First-principles data

Within DFT (LDA), K2PdH2 (I4/mmm) is found to have a hole mass (harmonic mean over directions) of 1.174 m_e.
MgNi2O3 (C2/m) was studied in DFT (r2SCAN) (remark: doubtful), where its hole mass (harmonic mean over directions) equals 2.339 m_e.
Within DFT (r2SCAN), CuSiAsS (R3m) is found to have a hole mass (harmonic mean over directions) of 0.381 m_e, a shear modulus (Hill average) of 43.53 GPa, a Young's modulus (Hill average) of 111.5 GPa, an elastic constant C11 of 155.2 GPa and an elastic constant C12 of 57.91 GPa.
Within DFT (r2SCAN), AgYOSe (P4/nmm) (remark: doubtful) is found to have a hole mass (harmonic mean over directions) of 0.509 m_e.